DFT results

When the recoil ejection of Cl from the surface of Cl-modified H-Si(111) (originally one H on each top Si, 5.2 Cl/nm² in place of H) (momentum imparted along the outward normal to the topmost atom, Cl, held to the surface by 1 Cl-Si bond, 1.15 nm² surface cell at 0 K) is calculated with r2SCAN molecular dynamics (remark: not checked against measurements), the estimated outward translational energy of the desorbed Cl atom after a recoil of 4.949 eV is 0.14 eV and the estimated outward translational energy of the desorbed Cl atom after a recoil of 6.012 eV is 1.42 eV.